Task: estimate the r2SCAN result for Hg8Sb3O4F15 (P-1).
Answer: theoretical E_P at the smallest direct gap 0.00 eV

Task: estimate the r2SCAN+rVV10 result for gamma′-GaSe.
Answer: theoretical E_P at the smallest direct gap 2.72 eV

Q: What does r2SCAN give for Sr2SnTe3 (Imm2) (gap: HSE06, wavelength: 589, thickness: 500)?
A: The theoretical E_P at the smallest direct gap is 2.07 eV.

Q: What does r2SCAN give for NaGa5Ti2O12 (Pbam)?
A: The theoretical E_P at the smallest direct gap is 0.00 eV.